Computed values

With RPBE on rescaled r²SCAN geometries, we obtain for the V_Al–P complex in CuAl<sub>2</sub> (space group I4/mcm) (P coordinated by 2 Cu and 4 Al, vacancy formation energy included, P referenced to P2 gas and removed Al to elemental Al) (remark: not checked against measurements) a solution energy (without zero-point energy) of -0.18 eV and a solution energy (with zero-point energy from r2SCAN) of -0.16 eV.

With r²SCAN ΔSCF on HSE06 geometries, we obtain for an O atom (bonded to 2 Si at 1.64 to 1.65 Å with an angle of 141°; 0.1 Å into the Si from the interface) in a stack of HfSiO<sub>4</sub> film on the Si(001) substrate (remark: atoms' shifts narrowly missed their lab check; one small model of the interface; includes this model's interface dipole) a core-level O 1s binding-energy shift (relative to the mean line inside the amorphous HfSiO4) of -0.37 eV.

With DFT-PBEsol, we obtain for Ir<sub>3</sub>Ge<sub>7</sub> (space group Im-3m) (DFT-r2SCAN optimised crystal structure) a mean Fermi velocity of 4.11 ×10⁵ m/s.

With r²SCAN+rVV10, we obtain for the reaction B-O + NH3 → B-NH2 + H-O of one molecule with one B-O bond in borosilicate glass (Si<sub>30</sub>B<sub>8</sub>O<sub>72</sub> model, Si:B = 15:4) (for cleavage of one typical 1.36 Å bond between the B under attack (bound to 3 O) and the departing O (bound to 1 B and 1 Si, bond angle 125°)) (remark: this method missed its lab check on reaction energies; the glass is a bond-switching model) a free energy of reaction (each gas at 1 bar, 25 °C) of 0.61 eV, a free energy of reaction (each gas at 1 bar, 400 °C) of 1.15 eV and a free energy of reaction (each gas at 1 bar, 900 °C) of 1.80 eV.

Calculations on the gas-phase reaction AsH2(OSiMe3) → AsH2 + OSiMe3 with ωB97M-V//PBE0-D3(BJ) (remark: not checked against measurements) yield a bond dissociation enthalpy at 298 K of 331.0 kJ/mol, a Gibbs energy of reaction at 298 K and 1 bar of 283 kJ/mol, a Gibbs energy of reaction at 500 K and 1 bar of 248 kJ/mol and a Gibbs energy of reaction at 700 K and 1 bar of 214 kJ/mol.

Calculations on the Zr<sub>Ge</sub> defect in ordered GeSe<sub>0.75</sub>S<sub>0.25</sub> (space group P-1) (at the 2i position of the ordered alloy, a site surrounded by 1 S and 2 Se atoms at 2.53 Å on average) with r²SCAN+rVV10 yield a Bader charge of the Zr atom (defect charge +2) of 2.00 e, a Bader charge of the Zr atom (defect charge +1) of 1.78 e and a Bader charge of the Zr atom (defect charge 0) of 1.62 e.

Calculations on the vapor-phase oxidative addition (OA) step Pt(CH<sub>3</sub>)<sub>2</sub>(CO) + Si<sub>2</sub>H<sub>6</sub> → Pt(SiH<sub>3</sub>)<sub>2</sub>(CH<sub>3</sub>)<sub>2</sub>(CO) with PW6B95-D3(BJ)//ωB97X-D3(BJ) (remark: the same calculation in ωB97M-V missed its lab check on activation energies) yield an activation enthalpy at 298 K (from separated reactants, singlet path) of -51.4 kJ/mol.

Calculations on Sr-doped, O-deficient anatase TiO<sub>2</sub> (1 Sr_Ti + 1 V_O in 16 f.u.) (minimum-energy configuration among those sampled, fully optimized, Pm symmetry, axes as in undistorted anatase, ordered a ≤ b) with r²SCAN+rVV10 (remark: not checked against measurements) yield a lattice constant a of 3.757 Å, a lattice constant b of 3.784 Å, a lattice constant c of 10.022 Å, a volume per formula unit of 35.63 Å³ and a largest deviation of a cell angle from 90° of 0.3 degrees.

Calculations on the band of the antisymmetric Si-H stretch of SiH3 bonded to Ge (2 modes per cell) at the reacting site after the step Si2H6(g) → SiH3* + SiH3* (at the two atoms of one dimer (bare Si and bare Ge)) on Si(001)-(2×1):H surface (termination intact outside the sites involved) (simulation cell of 2.4 nm²) with rev-vdW-DF2 (remark: not checked against measurements; the product may have lower forms) yield an infrared intensity (per cell, field normal to the surface) of 7.9 km/mol.

With transition-state theory on rev-vdW-DF2//r²SCAN+rVV10 (no better than guessing on published processes), we obtain for the initial uptake of tetrakis(ethylmethylamido)hafnium after the inhibitor 3-hexyne (100 Pa; a full layer wherever it stays) on clean (110) surface of tungsten in comparison with amorphous SiO<sub>2</sub> bearing 4.1 OH per square nanometer (under 10 Pa of precursor) (remark: this method missed its lab check on sticking probabilities; first steps on ideal surfaces, not a film's selectivity; one patch of a glass that a learned potential made; the slab has a lower form; this approach missed its lab check on selectivity; uptake on SiO2 may be too high; uptake on W(110) is rough) a log10 of the uptake rate on W(110) over that on SiO2 (150 °C) of -27.2, a log10 of the uptake rate on W(110) over that on SiO2 (250 °C) of -24.1 and a log10 of the uptake rate on W(110) over that on SiO2 (350 °C) of -22.0.

With BEEF-vdW on rev-vdW-DF2 geometries, we obtain for an ordered monolayer of the thiol C11H24S (R-SH → RS* + H*, R = undecyl, H* on a surface anion) on clean monoclinic ZrO<sub>2</sub>(-111) (remark: this kind of calculation missed its lab check; at one density or more, protons moved, so the layer isn't quite the equation's product) a packing density with the lowest energy per molecule (out of 2.25 and 4.51) of 2.25 molecules/nm².

With rev-vdW-DF2, we obtain for Al(N(CH<sub>3</sub>)<sub>2</sub>)Cl<sub>2</sub>* decomposition to Al(N(CH<sub>3</sub>)<sub>2</sub>)Cl* + Cl* over the Al/Co-terminated (110) surface of CoAl (remark: this method puts whole depositions too far uphill) a reaction energy (each species adsorbed separately) of -0.26 eV.

Calculations on gaseous GeH2(tBu)⁺ (cation of: (tert-butyl)dihydridogermanium) with ωB97M-V//ωB97X-D3(BJ) yield a ground-state spin multiplicity of 1.

With r²SCAN+rVV10, we obtain for the reaction Si-CH3 + CH3OH → Si-OCH3 + CH4 of one molecule with one Si-CH3 bond in hydrogenated amorphous silicon carbonitride (SiCN:H) with 39% H (modelled as Si36N22C28H54) (at one 1.86 Å bond picked for a low transition state, with the attacked Si bonded to 2 N and 2 C, and the leaving C to 3 H and 1 Si at angles of 110°, 111° and 112° to the bond, in the product) (remark: the glass is a bond-switching model) a distance from the attacked Si to the molecule's O of 1.64 Å.

Calculations on the aqueous equilibrium [Ge(OH)6]²⁻ + C2H2O4 ⇌ [Ge(C2O4)(OH)4]²⁻ + 2 H2O (ligand, in any protonation state: oxalate) with ωB97M-V/C-PCM//B3LYP-D4 with no outer waters (remark: not checked against measurements, and ωB97M-V/SMD's mean absolute error on binding constants is 8.1 log units) yield a log10 of the equilibrium constant at 25 °C of 30.1.

With DD-PBE0 on HSE06 geometries, we obtain for Si on Hf's site next to interstitial H in monoclinic HfO2 (space group P21/c) (charge 0, spin 1/2, about C1 symmetry, nucleus: O with 1 Si at 1.64 Å and 2 Hf at 2.11 to 2.21 Å, 1.64 Å from the atom with the most spin) (remark: this charge is never the stable one) an isotropic ¹⁷O hyperfine coupling a of -43.9 MHz, an axial ¹⁷O hyperfine coupling b (A∥ = a + 2b) of -8.56 MHz, a quadrupole coupling eQVzz/h of ¹⁷O of -3.19 MHz and a net spin on the atom (in its Voronoi cell) of 0.049 electrons.

With ωB97M-V//ωB97X-D3(BJ), we obtain for the gas-phase dissociation tBuOH⁺ → tBu⁺ + OH (parent molecule: tert-butanol) (remark: not checked against measurements) a dissociation energy at 0 K of 1.05 eV.

With r²SCAN+rVV10 with spin–orbit coupling, we obtain for substitutional Pd on the Te site in freestanding 2H-MoTe<sub>2</sub> monolayer (remark: such values missed their lab check) a transition level above valence band (0/-1) of 1.00 eV, a transition level below conduction band (0/-1) of 0.04 eV, a transition level relative to the vacuum level (0/-1) of -3.95 eV, a transition level above valence band (-1/-2) of 1.60 eV, a transition level below conduction band (-1/-2) of -0.56 eV and a transition level relative to the vacuum level (-1/-2) of -3.34 eV.

With ωB97M-V/C-PCM//B3LYP-D4, we obtain for the reaction of water with Si(OH)<sub>3</sub>–C(SiH<sub>3</sub>)<sub>3</sub> (model compound for SiC or SiCO) that cleaves the Si–C linkage in aqueous solution (3 additional explicit water molecules, pure water, associative pathway, not the lowest one found) (remark: this method missed its lab check) a Gibbs energy barrier at 25 °C (largest rise from the reactants or any minimum reached first) of 137.4 kJ/mol.

With r²SCAN+rVV10, we obtain for the band of the Ge-Cl stretch of Cl bonded to Ge (4 modes per cell) on Cl/Si<sub>0.5</sub>Ge<sub>0.5</sub>(100)-(2×1) with two Cl per dimer (one on each atom) (simulation cell of 1.2 nm²) (remark: one random arrangement of the alloy) a harmonic wavenumber (intensity-weighted mean) of 402 cm-1.

With DFT-HSE06, we obtain for tetragonal (P42/nmc) ZrO<sub>2</sub> co-doped with 3.12 at.% Sc and 3.12 at.% V (cation basis) (fully relaxed, single Zr<sub>30</sub>ScVO<sub>64</sub> SQS) (remark: not checked against measurements) a calculated band gap (counting any defect levels) of 4.3 eV.

Calculations on gaseous GeH2(CO) (name: carbonyldihydridogermanium) with B2GP-PLYP-D3(BJ)//ωB97X-D3(BJ) (remark: not checked against measurements) yield a vertical ionization energy of 9.01 eV, an adiabatic ionization energy of 8.44 eV, an adiabatic electron affinity of 0.55 eV and an anion vertical detachment energy of 1.21 eV.

With r²SCAN+rVV10, we obtain for Ti-substituted Pca2₁ ZrO<sub>2</sub>, 18.8% of cation sites (fully relaxed, single Zr<sub>26</sub>Ti<sub>6</sub>O<sub>64</sub> SQS) an effective coordination number of Ti of 5.5, a mean bond length of Ti of 1.986 Å, an effective coordination number of Zr of 6.6, a mean bond length of Zr of 2.134 Å, an effective coordination number of O of 3.2 and a mean bond length of O of 2.100 Å.

Calculations on an In atom (bonded to 5 O; 3.57 Å from the defect) at interstitial H (charge -1; as a hydroxyl; nearest metals In at 2.4 Å, In at 2.5 Å, In at 2.9 Å, Ga at 2.9 Å and Ga at 3.3 Å) in amorphous oxide with a metal composition of In:Ga:Zn = 3:1:1 with DFT-r2SCAN (remark: not checked against measurements; a learned potential made the glass; metals trap two of the electrons, and in HSE06 such forms are almost never as stable as charge +1; without the cell's charged background, about 0.2 eV higher per unit of positive charge; with the core hole its sign may differ) yield an initial-state In 1s binding-energy shift (relative to its element's mean in the defect-free film) of -0.10 eV and an initial-state In 1s binding-energy shift (relative to the same atom without the defect) of -0.07 eV.

With PBE0-D3(BJ)/SMD//B3LYP-D4, we obtain for the aqueous cleavage of the Si-O bond of Si(CH3)(OH)2-OH (a cluster model of a low-k organosilicate) by H3PO4 (3 further explicit waters, etchant at 1 mol/L, associative path) (remark: this method missed its lab check; the change with temperature is unreliable) a log10 of the Eyring rate per bond in s⁻¹ (80 °C, 1 mol/L of etchant) of 0.7 and a log10 of the Eyring rate per bond in s⁻¹ (160 °C, 1 mol/L of etchant) of 1.0.

With harmonic transition-state theory on RPBE//rev-vdW-DF2, we obtain for the reaction CH3C(CH3)OH* → CH3C(CH3)O* + H* on Rh(111) a log10 of the forward rate constant in s⁻¹ (200 °C) of 6.7, a log10 of the forward rate constant in s⁻¹ (300 °C) of 7.8, a log10 of the forward rate constant in s⁻¹ (400 °C) of 8.6 and a log10 of the backward rate constant in s⁻¹ (300 °C, per site at unit coverages) of 5.4.

With r²SCAN+rVV10//rev-vdW-DF2, we obtain for SiI<sub>2</sub>N(CH<sub>3</sub>)<sub>2</sub>(ads) → N(CH<sub>3</sub>)<sub>2</sub>(ads) + SiI<sub>2</sub>(ads) on C49-TiSi<sub>2</sub>(021) (Si termination, a < c < b) (remark: the same calculation in rev-vdW-DF2 missed its lab check; the saddle has no imaginary mode on a rigid slab; further bonds break past the saddle) an activation barrier from the adsorbed reactant of 0.41 eV.

Calculations on cyclo[CH(CH3)CH2CH2CH2CH2] adsorbed on Pt(111) with optB88-vdW//rev-vdW-DF2 (remark: the same calculation in rev-vdW-DF2 missed its lab check on binding energies) yield a harmonic free energy of adsorption at 10 Pa (200 °C) of 0.31 eV, a harmonic free energy of adsorption at 10 Pa (300 °C) of 0.56 eV and a harmonic free energy of adsorption at 10 Pa (400 °C) of 0.81 eV.

Calculations on gaseous AlFBr (name: bromofluoroaluminium) with ωB97M-V//ωB97X-D3(BJ) yield a change in the cation's energy on relaxing from the neutral's geometry of -0.92 eV and a change in the anion's energy on relaxing from the neutral's geometry of -0.46 eV.

With r²SCAN ΔSCF on r²SCAN+rVV10 geometries, we obtain for a surface Ru atom (bonded to 9 Ru, and to 2 C and Ru of the adsorbate; 0.2 Å above the adsorbate-free surface's top heavy atom) beside reacted (benzene)(1,3-cyclohexadiene)ruthenium (split into C12H13Ru (on Ru) and H (on Ru)) on bare Ru(0001) surface (at a coverage of 0.99/nm²) (remark: its lab check passed, but had no case like this; other products may be lower) a core-level Ru 3d5/2 binding energy (from the Fermi level, calibrated to one measured line) of 279.91 eV, a core-level Ru 3d5/2 binding-energy shift (relative to the substrate's own line) of -0.08 eV, an initial-state part of the Ru 3d5/2 shift (relative to the substrate's own line) of -0.08 eV and a final-state (screening) part of the Ru 3d5/2 shift (relative to the substrate's own line) of 0.00 eV.

Calculations on fragmentation of the vapor-phase THF complex InBr<sub>3</sub>(C4H8O) on electron capture into a InBr<sub>3</sub>⁻ ion and a THF molecule (thf: tetrahydrofuran) with PBE0-D3(BJ)//ωB97X-D3(BJ) (remark: not checked against measurements) yield a thermochemical threshold energy at 0 K of -1.41 eV.

Calculations on the intermediate species in Si–O bond rupture through attack of H<sub>2</sub>PO<sub>4</sub>⁻ on Si(OH)<sub>2</sub>F-OSi(OH)<sub>3</sub> (a molecular model of SiO<sub>2</sub>) in aqueous medium (3 further explicit waters, etchant at 1 mol/L, associative path; at this point: adduct) with B3LYP-D4/C-PCM yield a Si-O distance (bond to the leaving group) of 1.655 Å.